Calculated properties

GFN1-xTB (tight binding) predicts that Nb2 S3 Se1 [P3m1, no. 156] (-2% (0001) biaxial strain) has a density of electronic states g(E) within roughly 0.2 eV on either side of the Fermi level of 1.425 states/eV per atom, a strain energy of 4.392 meV/atom and an average of the two in-plane principal stresses (tension taken as positive) of -2.405 GPa.

optB88-vdW gives C1 Hf2 Si1 [R-3m, no. 166] a density of electronic states g(E) within roughly 0.2 eV on either side of the Fermi level of 0.365 states/eV per atom.